We ran LDA on V3NbFe2 in P4/mmm and found that its magnetic moment is 0.17 μB per atom. When α-manganese sulphate (under +3% shear between [010] and [100]) is calculated with r2SCAN, the magnetic moment is 0.83 μB per atom. When Al8P5Sb3 in Amm2 is calculated with LDA, the hole mass (harmonic mean over directions) is 0.339 m_e. When Li3Ag2Cu in Amm2 ((001)-plane biaxial strain: -1%) is calculated with r2SCAN+rVV10, the volume is 14.8 Å³ per atom.